Calculated properties

## SrCaBi4O8 in Cm
r2SCAN+D3(BJ) results
CBM effective mass: 0.46 m₀